Q: What does rev-vdW-DF2//r2SCAN+rVV10 give for gaseous AlCl3 (remark: only r2SCAN+rVV10 has a lab check's verdict)?
A: The energy change on forming the dimer from two monomers, per dimer is -1.26 eV.

Task: estimate the rev-vdW-DF2 result for *CH2NH2 → *CH2NH + *H over Ru(10-11).
Answer: dTS(N-H), breaking bond 1.38 Å, rigid-slab imaginary frequency at the first-order saddle point, given as a positive number 1142 cm^-1, Q_ads^TS (Bader, net) -0.38 e and ZPE correction to the forward barrier -0.20 eV